DFT results

DFT (PBEsol) run on Ba2NaO3 (space group Immm) finished: calculated energy band gap = 0.0 eV
r²SCAN+SOC run on MoNScSn (space group P-3m1) finished: calculated energy band gap = 0.0 eV
DD-r²SCANH run on w-AlN, (11-20) in-plane biaxial strain of -2.4% finished: calculated energy band gap = 6.7 eV; vs experiment: unstrained AlN (adamantine, P63mc): band gap 6.2 eV (300 K)
DFT (LDA) run on Al2SSe2 (space group Cc) finished: calculated energy band gap = 2.5 eV
DD-PBE0 run on rhombohedral BaO3Ti, +0.5% uniaxial strain parallel to [11-20] finished: calculated energy band gap = 3.7 eV; vs experiment: BaO3Ti (P4mm): band gap 3.3 eV (n-type)
TPSS run on ZrVN2 (space group P-6) finished: calculated energy band gap = 0.0 eV
hybrid DFT (HSE06) run on Au2In2PdSb (space group R3m) finished: calculated energy band gap = 0.0 eV
hybrid DFT (HSE06) run on SrAl2C2 (space group P-3m1), +0.8% biaxial strain in the (0001) plane finished: calculated energy band gap = 1.1 eV
hybrid DFT (HSE06) run on RbZnP (space group P-6m2), on the lattice of KZnP finished: calculated energy band gap = 1.7 eV
hybrid DFT (HSE06) run on ordered TaZrGe0.5Si0.5 (space group P4mm) finished: calculated energy band gap = 0.0 eV
r²SCAN+D3(BJ) run on Sr4Te2Br3Cl (space group Cm) finished: calculated energy band gap = 3.4 eV
hybrid DFT (HSE06) run on C2N2NiSSe (space group Cm) finished: calculated energy band gap = 2.3 eV
BEEF-vdW run on Fe3N2 (space group I4/mmm), +0.75% uniaxial strain along [100] (remark: not the ground state) finished: calculated energy band gap = 0.0 eV
r²SCAN-L run on F6LiRhSr (space group P312) finished: calculated energy band gap = 2.4 eV
DFT (PBEsol) run on IrRhPt10 (space group C2/m) finished: calculated energy band gap = 0.0 eV
hybrid DFT (HSE06) run on O3Se (space group P6322) finished: calculated energy band gap = 0.3 eV
DD-r²SCANH run on Se5Sn3Te (space group R3), ε_biax = +1.5% in the (0001) plane, all other strains zero finished: calculated energy band gap = 1.0 eV
r²SCAN+D3(BJ) run on AsSSbSe2 (space group C2/m) (remark: doubtful: the gap is so narrow that the bands may be crossed or inverted) finished: calculated energy band gap = 0.1 eV
DFT (r2SCAN) run on AlCu2Ir (space group P2/m) finished: calculated energy band gap = 0.0 eV
HSE06+D3 run on 3R-WS2 (space group R3m), -1.6% uniaxial strain along [1-100] finished: calculated energy band gap = 1.7 eV; vs experiment: unstrained WS2 (3R, R3m): optical gap 2.07 eV
hybrid DFT (HSE06) run on ordered Cd0.75Zn0.25S0.5Te0.5 (space group P3m1), under 6 GPa finished: calculated energy band gap = 1.0 eV
hybrid DFT (HSE06) run on ordered MgAs0.5P1.5 (space group C2) finished: calculated energy band gap = 1.8 eV
TASK run on LaNiO4 (space group P-1) finished: calculated energy band gap = 0.0 eV
LC-ωPBE run on MgSnF6 (space group Fm-3m), at 16 GPa finished: calculated energy band gap = 14.5 eV